DFT results

At the ωB97M-V/SMD//B3LYP-D4 level, the scission of the Si-N bond of Si(OH)$_{3}$-NHSiF$_{3}$ (a Si3N4 model cluster) by HF$_{2}$⁻ in aqueous solution (3 further explicit waters, etchant at 1 mol/L, associative path) (remark: this method missed its lab check; the change with temperature is unreliable; a lower path may exist; ωB97M-V's Si-N barriers are far below those from measured etch rates) shows a Gibbs energy barrier at 80 °C (largest rise from the reactants or any minimum reached first) of 82.7 kJ/mol and a log10 of the Eyring rate per bond in s⁻¹ (80 °C, 1 mol/L of etchant) of 0.6.
According to ωB97M-V/SMD//B3LYP-D4, the aqueous cleavage of the Al-N bond of Al(OH)2(H2O)-NHAl(OH)2(H2O) (a cluster model of AlN) by two HF (3 further explicit waters, etchant at 1 mol/L, its parts already together, a path on which the metal first binds the new group) (remark: this method missed its lab check; the change with temperature is unreliable; rough, as its top isn't a saddle; the metal has fewer neighbors than in many solids, so may react far more easily than its film; the metal may hold too few waters; ωB97M-V's barriers on metals are below measured ones; forms with a further bridge, which can be much lower, were left out) has a Gibbs energy barrier at 80 °C (largest rise from the reactants or any minimum reached first) of 58.3 kJ/mol and a log10 of the Eyring rate per bond in s⁻¹ (80 °C, 1 mol/L of preassociated etchant) of 4.2.
At the ωB97M-V/SMD//B3LYP-D4 level, aqueous-phase Si–Br bond cleavage by H2O in a Si(SiH$_{3}$)$_{3}$–Br cluster representing silicon after halogen etching (3 further explicit waters, in pure water, associative path) (remark: this method missed its lab check; the change with temperature is unreliable; rough, as its top isn't a saddle) shows a Gibbs energy barrier at 80 °C (largest rise from the reactants or any minimum reached first) of 29.1 kJ/mol, a log10 of the Eyring rate per bond in s⁻¹ (80 °C, in pure water) of 8.6, a Gibbs energy barrier at 160 °C (largest rise from the reactants or any minimum reached first) of 39.4 kJ/mol and a log10 of the Eyring rate per bond in s⁻¹ (160 °C, in pure water) of 8.2.
At the ωB97M-V/SMD//B3LYP-D4 level, the oxidation of the Si–Ge bond in the SiGe cluster model SiH$_{2}$(OH)-Ge(GeH$_{3}$)$_{3}$ by H$_{2}$O$_{2}$ in aqueous solution (3 further explicit waters, etchant at 1 mol/L, multistep oxidation) (remark: this method missed its lab check; the change with temperature is unreliable; ωB97M-V's barriers for Ge and SiGe are far above those from measured etch rates) shows a Gibbs energy barrier at 80 °C (largest rise from the reactants or any minimum reached first) of 98.2 kJ/mol and a log10 of the Eyring rate per bond in s⁻¹ (80 °C, 1 mol/L of etchant) of -1.7.
According to ωB97M-V/SMD//B3LYP-D4, aqueous-phase Si–Br bond cleavage by H2O in a SiH$_{2}$(SiH$_{3}$)–Br cluster representing silicon after halogen etching (3 further explicit waters, in pure water, associative path) (remark: this method missed its lab check; the change with temperature is unreliable; rough, as its top isn't a saddle) has a Gibbs energy barrier at 80 °C (largest rise from the reactants or any minimum reached first) of 32.1 kJ/mol, a log10 of the Eyring rate per bond in s⁻¹ (80 °C, in pure water) of 8.1, a Gibbs energy barrier at 160 °C (largest rise from the reactants or any minimum reached first) of 43.1 kJ/mol and a log10 of the Eyring rate per bond in s⁻¹ (160 °C, in pure water) of 7.8.
According to ωB97M-V/SMD//B3LYP-D4, the aqueous cleavage of the Si-H bond of Si(OSiH3)3-H (a cluster model of silicon's native oxide) by HF with acetic acid (3 further explicit waters, etchant at 1 mol/L, its parts already together, associative path) (remark: this method missed its lab check; the change with temperature is unreliable) has a Gibbs energy barrier at 80 °C (largest rise from the reactants or any minimum reached first) of 92.9 kJ/mol and a log10 of the Eyring rate per bond in s⁻¹ (80 °C, 1 mol/L of preassociated etchant) of -0.9.
At the ωB97M-V/SMD//B3LYP-D4 level, Si-O bond cleavage in Si(OH)$_{3}$-OH by H$_{2}$F$_{3}$⁻ in aqueous solution (3 further explicit waters, etchant at 1 mol/L, associative path) (remark: this method missed its lab check; the change with temperature is unreliable) shows a Gibbs energy barrier at 80 °C (largest rise from the reactants or any minimum reached first) of 54.8 kJ/mol and a log10 of the Eyring rate per bond in s⁻¹ (80 °C, 1 mol/L of etchant) of 4.8.
According to ωB97M-V/SMD//B3LYP-D4, TaO(OH)$_{2}$–OTaO(OH)$_{2}$ + H$_{3}$O⁺(aq) (Ta–O acid hydrolysis, Ta$_{2}$O$_{5}$ cluster model) (4 further explicit waters, etchant at 1 mol/L, hydrolysis) (remark: this method missed its lab check; the change with temperature is unreliable; the metal has fewer neighbors than in many solids, so may react far more easily than its film; the metal may hold too few waters; ωB97M-V's barriers on metals are below measured ones; forms with a further bridge, which can be much lower, were left out) has a Gibbs energy barrier at 80 °C (largest rise from the reactants or any minimum reached first) of 71.4 kJ/mol, a log10 of the Eyring rate per bond in s⁻¹ (80 °C, 1 mol/L of etchant) of 2.3, a Gibbs energy barrier at 160 °C (largest rise from the reactants or any minimum reached first) of 72.3 kJ/mol and a log10 of the Eyring rate per bond in s⁻¹ (160 °C, 1 mol/L of etchant) of 4.2.
According to ωB97M-V/SMD//B3LYP-D4, the aqueous cleavage of the Si-C bond of Si(OH)3-CH=CH2 (a cluster model of a low-k film, as made or after a plasma) by HF (3 further explicit waters, etchant at 1 mol/L, associative path) (remark: this method missed its lab check; the change with temperature is unreliable) has a Gibbs energy barrier at 80 °C (largest rise from the reactants or any minimum reached first) of 146.7 kJ/mol and a log10 of the Eyring rate per bond in s⁻¹ (80 °C, 1 mol/L of etchant) of -8.8.
At the ωB97M-V/SMD//B3LYP-D4 level, B–F bond cleavage in [BF$_{3}$–F]⁻ via acid hydrolysis with aqueous H$_{3}$O⁺ (3 further explicit waters, etchant at 1 mol/L, direct path with no adduct) (remark: this method missed its lab check; the change with temperature is unreliable) shows a Gibbs energy barrier at 80 °C (largest rise from the reactants or any minimum reached first) of 127.2 kJ/mol, a log10 of the Eyring rate per bond in s⁻¹ (80 °C, 1 mol/L of etchant) of -5.9, a Gibbs energy barrier at 160 °C (largest rise from the reactants or any minimum reached first) of 138.4 kJ/mol and a log10 of the Eyring rate per bond in s⁻¹ (160 °C, 1 mol/L of etchant) of -3.7.
According to ωB97M-V/SMD//B3LYP-D4, Si-Si bond breaking by a pair of HF molecules in water for silicon modeled as a SiH(SiH$_{3}$)$_{2}$-SiH$_{3}$ cluster (3 further explicit waters, etchant at 1 mol/L, its parts already together, associative path) (remark: this method missed its lab check; the change with temperature is unreliable) has a Gibbs energy barrier at 80 °C (largest rise from the reactants or any minimum reached first) of 142.3 kJ/mol and a log10 of the Eyring rate per bond in s⁻¹ (80 °C, 1 mol/L of preassociated etchant) of -8.2.
At the ωB97M-V/SMD//B3LYP-D4 level, the aqueous cleavage of the Sn-O bond of Sn(OH)3-OGa(OH)2(H2O) (a cluster model of an oxide of In, Ga, Zn or Sn, such as IGZO or ITO) by HCl (3 further explicit waters, etchant at 1 mol/L, its parts already together, a path on which the metal first binds the new group) (remark: this method missed its lab check; the change with temperature is unreliable; the metal has fewer neighbors than in many solids, so may react far more easily than its film; the metal may hold too few waters; ωB97M-V's barriers on metals are below measured ones; forms with a further bridge, which can be much lower, were left out) shows a Gibbs energy barrier at 80 °C (largest rise from the reactants or any minimum reached first) of 52.7 kJ/mol and a log10 of the Eyring rate per bond in s⁻¹ (80 °C, 1 mol/L of preassociated etchant) of 5.1.
At the ωB97M-V/SMD//B3LYP-D4 level, Si–Si bond rupture in aqueous medium with F⁻ as the etching species (silicon represented by the cluster Si(OH)$_{3}$–SiH$_{2}$OH) (3 further explicit waters, etchant at 1 mol/L, associative path) (remark: this method missed its lab check; the change with temperature is unreliable; a lower path may exist) shows a Gibbs energy barrier at 80 °C (largest rise from the reactants or any minimum reached first) of 67.6 kJ/mol and a log10 of the Eyring rate per bond in s⁻¹ (80 °C, 1 mol/L of etchant) of 2.9.
At the ωB97M-V/SMD//B3LYP-D4 level, the aqueous oxidation of the Si-Si bond of SiH(OH)-SiH2 in the ring SiH(OH)(SiH2)4 (a cluster model of amorphous silicon) by H2O2 (3 further explicit waters, etchant at 1 mol/L, multistep oxidation) (remark: this method missed its lab check; the change with temperature is unreliable) shows a Gibbs energy barrier at 80 °C (largest rise from the reactants or any minimum reached first) of 97.7 kJ/mol and a log10 of the Eyring rate per bond in s⁻¹ (80 °C, 1 mol/L of etchant) of -1.6.
According to ωB97M-V/SMD//B3LYP-D4, the wet-etch step in which aqueous OH⁻ and N(CH$_{3}$)$_{4}$⁺ together break the Si-O bond of the SiO$_{2}$ model Si(OSiH$_{3}$)$_{2}$(OH)-OSiH$_{3}$ (3 further explicit waters, etchant at 1 mol/L, its parts already together, associative path) (remark: this method missed its lab check; the change with temperature is unreliable) has a Gibbs energy barrier at 80 °C (largest rise from the reactants or any minimum reached first) of 66.0 kJ/mol and a log10 of the Eyring rate per bond in s⁻¹ (80 °C, 1 mol/L of preassociated etchant) of 3.1.
At the ωB97M-V/SMD//B3LYP-D4 level, the aqueous Si–O cleavage reaction between F⁻ and SiF$_{3}$-OGe(OH)$_{3}$ (a molecular model of the oxide of SiGe) (3 further explicit waters, etchant at 1 mol/L, associative path) (remark: this method missed its lab check; the change with temperature is unreliable) shows a Gibbs energy barrier at 80 °C (largest rise from the reactants or any minimum reached first) of 43.0 kJ/mol and a log10 of the Eyring rate per bond in s⁻¹ (80 °C, 1 mol/L of etchant) of 6.5.
According to ωB97M-V/SMD//B3LYP-D4, the Si-O bond-breaking step in wet etching of low-k OSG (modeled by the Si(CH$_{3}$)$_{2}$(OH)-OSiH$_{3}$ cluster) by HF plus H$_{3}$O⁺ in water (3 further explicit waters, etchant at 1 mol/L, its parts already together, direct path with no adduct) (remark: this method missed its lab check; the change with temperature is unreliable) has a Gibbs energy barrier at 80 °C (largest rise from the reactants or any minimum reached first) of 90.8 kJ/mol and a log10 of the Eyring rate per bond in s⁻¹ (80 °C, 1 mol/L of preassociated etchant) of -0.6.
At the ωB97M-V/SMD//B3LYP-D4 level, the aqueous cleavage of the Si-O bond of Si(OH)2-O in the ring Si(OH)2O(Si(OH)2O) (a cluster model of strained SiO2) by water (helped by H3PO4) (3 further explicit waters, etchant at 1 mol/L, associative path) (remark: this method missed its lab check; the change with temperature is unreliable) shows a Gibbs energy barrier at 80 °C (largest rise from the reactants or any minimum reached first) of 45.5 kJ/mol, a log10 of the Eyring rate per bond in s⁻¹ (80 °C, 1 mol/L of etchant) of 6.1, a Gibbs energy barrier at 160 °C (largest rise from the reactants or any minimum reached first) of 63.9 kJ/mol and a log10 of the Eyring rate per bond in s⁻¹ (160 °C, 1 mol/L of etchant) of 5.2.
According to ωB97M-V/SMD//B3LYP-D4, the aqueous cleavage of the Si-O bond of Si(OH)3-OC2H5 (a cluster model of deposited SiO2) by HF2⁻ (3 further explicit waters, etchant at 1 mol/L, associative path) (remark: this method missed its lab check; the change with temperature is unreliable) has a Gibbs energy barrier at 80 °C (largest rise from the reactants or any minimum reached first) of 59.8 kJ/mol and a log10 of the Eyring rate per bond in s⁻¹ (80 °C, 1 mol/L of etchant) of 4.0.
At the ωB97M-V/SMD//B3LYP-D4 level, neutral Y–O bond hydrolysis in Y(OH)F(H$_{2}$O)–OY(OH)$_{2}$(H$_{2}$O) (Y$_{2}$O$_{3}$ cluster model) in water (3 further explicit waters, in pure water, hydrolysis) (remark: this method missed its lab check; the change with temperature is unreliable; the metal has fewer neighbors than in many solids, so may react far more easily than its film; the metal may hold too few waters; ωB97M-V's barriers on metals are below measured ones; forms with a further bridge, which can be much lower, were left out) shows a Gibbs energy barrier at 80 °C (largest rise from the reactants or any minimum reached first) of 50.3 kJ/mol, a log10 of the Eyring rate per bond in s⁻¹ (80 °C, in pure water) of 5.4, a Gibbs energy barrier at 160 °C (largest rise from the reactants or any minimum reached first) of 53.8 kJ/mol and a log10 of the Eyring rate per bond in s⁻¹ (160 °C, in pure water) of 6.5.
According to ωB97M-V/SMD//B3LYP-D4, the aqueous cleavage of the Si-N bond of Si(OH)3-NHSiH3 (a cluster model of silicon nitride) by two HF (3 further explicit waters, etchant at 1 mol/L, its parts already together, associative path) (remark: this method missed its lab check; the change with temperature is unreliable; ωB97M-V's Si-N barriers are far below those from measured etch rates) has a Gibbs energy barrier at 80 °C (largest rise from the reactants or any minimum reached first) of 43.3 kJ/mol and a log10 of the Eyring rate per bond in s⁻¹ (80 °C, 1 mol/L of preassociated etchant) of 6.5.
According to ωB97M-V/SMD//B3LYP-D4, the aqueous cleavage of the Si-N bond of Si(NH2)3-NH2 (a cluster model of silicon nitride) by H2F3⁻ (3 further explicit waters, etchant at 1 mol/L, associative path) (remark: this method missed its lab check; the change with temperature is unreliable; ωB97M-V's Si-N barriers are far below those from measured etch rates) has a Gibbs energy barrier at 80 °C (largest rise from the reactants or any minimum reached first) of 19.7 kJ/mol and a log10 of the Eyring rate per bond in s⁻¹ (80 °C, 1 mol/L of etchant) of 10.0.
According to ωB97M-V/SMD//B3LYP-D4, neutral Ge–O bond hydrolysis in Ge(OGeH$_{3}$)(OH)$_{2}$–OGeH$_{3}$ (GeO$_{2}$ cluster model) in water (3 further explicit waters, in pure water, associative path) (remark: this method missed its lab check; the change with temperature is unreliable) has a Gibbs energy barrier at 80 °C (largest rise from the reactants or any minimum reached first) of 77.2 kJ/mol, a log10 of the Eyring rate per bond in s⁻¹ (80 °C, in pure water) of 1.4, a Gibbs energy barrier at 160 °C (largest rise from the reactants or any minimum reached first) of 93.3 kJ/mol and a log10 of the Eyring rate per bond in s⁻¹ (160 °C, in pure water) of 1.7.
According to ωB97M-V/SMD//B3LYP-D4, the aqueous cleavage of the Si-N bond of Si(OH)2-NH in the ring Si(OH)2NH(SiH2NH) (a cluster model of silicon nitride) by H3PO4 (3 further explicit waters, etchant at 1 mol/L, associative path) (remark: this method missed its lab check; the change with temperature is unreliable; rough, as its top isn't a saddle; ωB97M-V's Si-N barriers are far below those from measured etch rates) has a Gibbs energy barrier at 80 °C (largest rise from the reactants or any minimum reached first) of 22.7 kJ/mol, a log10 of the Eyring rate per bond in s⁻¹ (80 °C, 1 mol/L of etchant) of 9.5, a Gibbs energy barrier at 160 °C (largest rise from the reactants or any minimum reached first) of 39.5 kJ/mol and a log10 of the Eyring rate per bond in s⁻¹ (160 °C, 1 mol/L of etchant) of 8.2.
According to ωB97M-V/SMD//B3LYP-D4, H$_{3}$PO$_{4}$-mediated Ge–Te bond scission in the GeTe model cluster GeH$_{2}$(OH)-TeGeH$_{3}$ in water (3 further explicit waters, etchant at 1 mol/L, direct path with no adduct) (remark: this method missed its lab check; the change with temperature is unreliable; the vibrations don't confirm a saddle) has a Gibbs energy barrier at 80 °C (largest rise from the reactants or any minimum reached first) of 86.1 kJ/mol, a log10 of the Eyring rate per bond in s⁻¹ (80 °C, 1 mol/L of etchant) of 0.1, a Gibbs energy barrier at 160 °C (largest rise from the reactants or any minimum reached first) of 104.5 kJ/mol and a log10 of the Eyring rate per bond in s⁻¹ (160 °C, 1 mol/L of etchant) of 0.4.
According to ωB97M-V/SMD//B3LYP-D4, the cleavage of the Sn–O bond in the tin-oxo resist model cluster Sn(OH)$_{3}$-OSn(OH)$_{2}$CH$_{3}$ by aqueous HF (3 further explicit waters, etchant at 1 mol/L, a path on which the metal first binds the new group) (remark: this method missed its lab check; the change with temperature is unreliable; rough, as its top isn't a saddle; the metal has fewer neighbors than in many solids, so may react far more easily than its film; the metal may hold too few waters; ωB97M-V's barriers on metals are below measured ones; forms with a further bridge, which can be much lower, were left out) has a Gibbs energy barrier at 80 °C (largest rise from the reactants or any minimum reached first) of 38.3 kJ/mol and a log10 of the Eyring rate per bond in s⁻¹ (80 °C, 1 mol/L of etchant) of 7.2.
At the ωB97M-V/SMD//B3LYP-D4 level, the aqueous cleavage of the Si-O bond of Si(OSiH3)3-OH (a cluster model of SiO2) by water (helped by H3PO4) (3 further explicit waters, etchant at 1 mol/L, associative path) (remark: this method missed its lab check; the change with temperature is unreliable) shows a Gibbs energy barrier at 80 °C (largest rise from the reactants or any minimum reached first) of 92.2 kJ/mol, a log10 of the Eyring rate per bond in s⁻¹ (80 °C, 1 mol/L of etchant) of -0.8, a Gibbs energy barrier at 160 °C (largest rise from the reactants or any minimum reached first) of 110.9 kJ/mol and a log10 of the Eyring rate per bond in s⁻¹ (160 °C, 1 mol/L of etchant) of -0.4.
At the ωB97M-V/SMD//B3LYP-D4 level, the aqueous cleavage of the Si-N bond of Si(OH)3-NH2 (a cluster model of silicon nitride) by H3PO4 (1 further explicit water, etchant at 1 mol/L, associative path) (remark: this method missed its lab check; the change with temperature is unreliable; ωB97M-V's Si-N barriers are far below those from measured etch rates) shows a Gibbs energy barrier at 80 °C (largest rise from the reactants or any minimum reached first) of 24.9 kJ/mol, a log10 of the Eyring rate per bond in s⁻¹ (80 °C, 1 mol/L of etchant) of 9.2, a Gibbs energy barrier at 160 °C (largest rise from the reactants or any minimum reached first) of 23.8 kJ/mol and a log10 of the Eyring rate per bond in s⁻¹ (160 °C, 1 mol/L of etchant) of 10.1.
According to ωB97M-V/SMD//B3LYP-D4, the aqueous cleavage of the Si-O bond of SiF3-OSiH3 (a cluster model of SiO2) by acid hydrolysis with H3O⁺ (3 further explicit waters, etchant at 1 mol/L, associative path) (remark: this method missed its lab check; the change with temperature is unreliable; probably too high, as the hydronium must stay beside the bond) has a Gibbs energy barrier at 80 °C (largest rise from the reactants or any minimum reached first) of 79.3 kJ/mol, a log10 of the Eyring rate per bond in s⁻¹ (80 °C, 1 mol/L of etchant) of 1.1, a Gibbs energy barrier at 160 °C (largest rise from the reactants or any minimum reached first) of 97.1 kJ/mol and a log10 of the Eyring rate per bond in s⁻¹ (160 °C, 1 mol/L of etchant) of 1.2.
According to ωB97M-V/SMD//B3LYP-D4, the aqueous cleavage of the Hf-O bond of Hf(OH)3-OTi(OH)3 (a cluster model of doped or mixed HfO2) by H2O2 (keeping its O-O bond) (3 further explicit waters, etchant at 1 mol/L, a path on which the metal first binds the new group) (remark: this method missed its lab check; the change with temperature is unreliable; the metal has fewer neighbors than in many solids, so may react far more easily than its film; the metal may hold too few waters; ωB97M-V's barriers on metals are below measured ones; forms with a further bridge, which can be much lower, were left out) has a Gibbs energy barrier at 80 °C (largest rise from the reactants or any minimum reached first, even off the path) of 78.2 kJ/mol and a log10 of the Eyring rate per bond in s⁻¹ (80 °C, 1 mol/L of etchant) of 1.3.
At the ωB97M-V/SMD//B3LYP-D4 level, the aqueous cleavage of the Si-H bond of Si-H on the dimer of a nine-atom cage cut from Si(100) and capped with H (a cluster model of silicon) by water (3 further explicit waters, in pure water, associative path) (remark: this method missed its lab check; the change with temperature is unreliable) shows a Gibbs energy barrier at 80 °C (largest rise from the reactants or any minimum reached first) of 148.3 kJ/mol, a log10 of the Eyring rate per bond in s⁻¹ (80 °C, in pure water) of -9.1, a Gibbs energy barrier at 160 °C (largest rise from the reactants or any minimum reached first) of 162.5 kJ/mol and a log10 of the Eyring rate per bond in s⁻¹ (160 °C, in pure water) of -6.6.
According to ωB97M-V/SMD//B3LYP-D4, the aqueous cleavage of the Si-H bond of Si(AsH2)(SiH3)(OH)-H (a cluster model of silicon with arsenic) by OH⁻ (3 further explicit waters, etchant at 1 mol/L, associative path) (remark: this method missed its lab check; the change with temperature is unreliable) has a Gibbs energy barrier at 80 °C (largest rise from the reactants or any minimum reached first) of 59.1 kJ/mol and a log10 of the Eyring rate per bond in s⁻¹ (80 °C, 1 mol/L of etchant) of 4.1.